First-principles data

Within HSE, α-cesium lead triiodide in Pm-3m is found to have a calculated energy band gap of 1.76 eV.
Within r²SCAN+rVV10, SnSb2Te in R3m is found to have a calculated energy band gap of 0.00 eV.